Simulation summary

Formula	Space group	Case	Theory	Remark	Result
tetragonal Cu5CrP	P4/mmm, no. 123	-	MACE-MPA-0 (machine-learned potential)	not the ground state	lowest Γ-point phonon frequency excluding acoustic modes (imaginary reported as negative) 108.9 cm^-1
Lu2WMo	P4mm	-2% biaxial strain in the (100) plane	PBEsol	-	density of states within about 0.2 eV of the Fermi energy 0.816 states/eV per atom; average vF 3.476 10⁵ m/s; strain energy 11.52 meV atom⁻¹; average of the two in-plane principal stresses (tension taken as positive) -4.366 GPa
RuZn4Cd2	I4/mmm	-	MACE-MPA-0 (machine-learned potential)	-	volume 17.5 A^3/atom
triclinic C22H18Cl2N2Pd	P-1, no. 2	-	HSE06+D3(BJ)	-	calculated energy band gap 3.92 eV
monoclinic Pt3Rh2Fe	Cm, no. 8	fixed FeCo2Pt3 cell	optPBE-vdW	-	net spin moment 0.42 Bohr magnetons per atom
tetragonal Pt5CoSi3	I-4m2, no. 119	-	PBEsol	-	density of states within about 0.2 eV of the Fermi energy 0.221 states/eV per atom; GH 84.72 GPa; Hill-averaged Young's modulus 226.5 GPa; C11 341.1 GPa; C12 208.7 GPa; C13 147.6 GPa
orthorhombic Sc4C	Cmce, no. 64	-	PBEsol	-	volume 19.8 A^3/atom
cubic NS2	Im-3, no. 204	-	BEEF-vdW	-	Hill-averaged Poisson ratio 0.269
tetragonal VInCd2As4	I-4, no. 82	+1.5% biaxial strain in (001), no Poisson relaxation	HSE03	-	strain energy 4.663 meV atom⁻¹; average of the two in-plane principal stresses (tension taken as positive) 1.821 GPa
rhombohedral Bi2ZnTe	R3m, no. 160	-	rev-vdW-DF2	-	GH 13.46 GPa; Hill-averaged Young's modulus 35.14 GPa; C11 58.94 GPa; C12 25.39 GPa; C13 18.13 GPa; C33 38.48 GPa
tetragonal ordered Sn0.625Si0.375	P-4m2, no. 115	-	revTPSS	-	density of states within about 0.2 eV of the Fermi energy 0.126 states/eV per atom
monoclinic CH4As2Te	P2_1/c, no. 14	-	r²SCAN+D3(BJ)	-	formation energy from the elements 0.51 eV atom⁻¹
Ru2Ir9Co	P4/mmm	+2.4% biaxial strain in the (001) plane, other dimensions held	MS1	doubtful	net spin moment 0.14 Bohr magnetons per atom
rhombohedral Al2Ga6P5Sb3	R3m, no. 160	+1.6% isotropic strain within the (11-20) plane	PET-OMAD-S (machine-learned potential)	-	strain energy 4.660 meV atom⁻¹; average of the two in-plane principal stresses (tension taken as positive) 1.969 GPa
monoclinic NiCo8Rh2	C2/m, no. 12	-	HSE06	-	net spin moment 1.68 Bohr magnetons per atom
tetragonal Li2MgGeS4	I-42m, no. 121	-	PBEsol	-	bulk modulus 44 GPa